Simulation summary

At the RPA@r2SCAN level, Ca2Pb2Te3S (I4/mmm) (remark: doubtful: the cell and its end members may not have kept one structure) shows an E_mix (ref. CaPbTe2 and CaPbS2, both P4/mmm) of 61.36 meV atom⁻¹. At the LDA level, tetragonal CaPbTeS (P4/mmm, tetragonal) (remark: doubtful: it includes the strain energy of another functional's geometry) shows an E_mix (ref. CaPbTe2 and CaPbS2, both P4/mmm) of 109.0 meV atom⁻¹.